Calculated properties

* (Ga, W) co-doped rutile TiO₂ with 2 Ga and 1 W on Ti sites in 16 formula units, lowest arrangement found, stress-free, space group Fmm2: r2SCAN+rVV10 (remark: not checked against measurements) largest deviation of O from its ideal lattice site 0.07 Å